Computed values

* wurtzite AlN (P63mc), Be on Al's site next to Ti on Al's site, charge -1, spin 1/2, about Cs symmetry, nucleus: Al with 4 N at 1.85 to 1.90 Å, 3.22 Å from the atom with the most spin, mean of 2 alike: r2SCAN on HSE06 geometries (remark: the isotropic part lacks core polarization) a_iso(²⁷Al) 10.1 MHz, b(²⁷Al) = (A_∥ − A_iso)/2 0.90 MHz